Interstitial Cl in CoSi in P213 (most stable site, Cl next to 2 Co and 2 Si, host Si displaced off the lattice sites) was studied in r2SCAN meta-GGA, where its smallest ħω of the three localized Cl modes in a rigid host lattice equals 44 meV, its second-lowest of the three local vibrational mode energies of Cl (host atoms fixed) equals 53 meV and its highest Cl vibrational frequency ħω in the rigid-lattice approximation equals 61 meV.